Calculated properties

Formula & Space group & Case & Theory & Remark & Result & lab value \\
\hline
RuCoAl2 & P4/mmm & neutral Al-on-Ru antisite, 32-atom cell & r²SCAN & - & mean outward shift of the defect site's first shell of neighbours 0.107 Å; largest shift of a host atom 0.115 Å & - \\
ReW2NbS8 & #25 & substitutional Mo impurity at the W site (Mo_W) (site 2 of 2), 1 of 4 replaced & rev-vdW-DF2 & - & density of states within about 0.4 eV of the Fermi level 0.366 states/eV per atom & - \\
InAlNSb & P3m1 & (11-20) surface, 3.9 Å film & r²SCAN & - & surface energy 0.20 J/m2 & - \\
ZnCdO2 & #123 & neutral vacant O site (Va_O) (next to 4 Cd and 2 Zn), 32-atom cell, chemical potentials of the pure elements & LDA & doubtful: it includes the strain energy of another functional's geometry & defect formation energy 3.09 eV & - \\
BN & P-6m2 & sheet, 2 layers & HSE06@PBE & doubtful & electron affinity 0.96 eV & BN (cubic, F-43m): electron affinity = -0.3 eV \\
ZrHfO4 & #113 & neutral vacant Zr site (Va_Zr), 24-atom cell, chemical potentials of the pure elements & PET-OMat-S (machine-learned potential) & - & defect formation energy 16.60 eV & - \\
AlCu2Co2(001) & #139 & 21.9-Å-thick slab & GGA-PBEsol & - & net moment 0.30 μB/atom & - \\
AlSb(110) & #63 & 16.7-Å-thick slab & PET-OMat-S (machine-learned potential) & - & surface energy 0.31 J/m2 & - \\
FeTeS(010) & #31 & 4.9-Å-thick slab & r²SCAN & doubtful & surface energy 1.01 J/m2 & - \\
SnC & #186 & substitutional N impurity at the C site (N_C) (site 2 of 3), 1 of 18 replaced & HSE06 & doubtful & net spin moment of the cell 0.500 μB; largest spin moment on one atom 0.018 μB & - \\
body-centered tetragonal ZnO(100) & - & 8.3-Å-thick slab & HSE06@PBE & - & electron affinity 4.27 eV & ZnO (P63mc): electron affinity = 4.3 eV (quoted as conduction band energy) \\
SnSiC2 & #186 & neutral Cu interstitial (Cu_i), 32-atom cell, chemical potentials of the pure elements & WC & doubtful: it includes the strain energy of another functional's geometry & defect formation energy 4.44 eV & - \\
MoP & P3m1 & - & r²SCAN & - & density of states within about 0.4 eV of the Fermi level 0.379 states/eV per atom & - \\
CuO & #131 & substitutional As impurity at the O site (As_O), 1 of 16 replaced & GGA-PBE & - & density of states within about 0.4 eV of the Fermi level 0.489 states/eV per atom & - \\
Hf2VSe6 & C2/m & - & PBE+D3(BJ) & - & lattice constant a 13.52 Å; lattice constant b 3.598 Å; lattice constant c 8.627 Å; density 7.276 g/cm³; mean distance to the nearest neighbour 2.583 Å; β of the conventional cell 106.5 ° & - \\
NbSb5O6 & #139 & - & MACE-MPA-0 (machine-learned potential) & - & energy of formation -0.96 eV/atom & - \\
alpha-Zr(11-20) & #194 & 4.8-Å-thick slab & LDA & - & density of states within about 0.4 eV of the Fermi level 1.663 states/eV per atom & - \\
HgCd2S3 & #119 & substitutional Au impurity at the Hg site (Au_Hg), 1 of 5 replaced & r²SCAN & - & calculated widest gap near the Fermi level 0.676 eV; calculated gap between filled and empty levels 0.000 eV & - \\
wakefieldite (VYO4) & - & - & GGA-PBEsol & - & energy of formation -3.11 eV/atom & - \\
MoWSe4 & #51 & nanosheet, 3-layer-thick film & PBE+D3(BJ) & - & electron affinity 3.96 eV & - \\
alpha-BeSO4 & - & neutral F interstitial (F_i), 30-atom simulation cell & GGA-PBEsol & - & largest shift of a host atom 0.985 Å & - \\
TiO2(10-11) & #152 & 7.8-Å-thick slab & GGA-PBE & - & ionization energy 7.87 eV & TiO2 (phase not stated): ionisation energy = 7.3 eV \\
W2Mo2S5Se3 & Cm & sheet, 2 layers & PBE+D3(BJ) & doubtful & ionization energy 4.92 eV & - \\
Zn5S3Se2(11-20) & #160 & 3.9-Å-thick slab & LDA & - & ionization energy 6.14 eV & - \\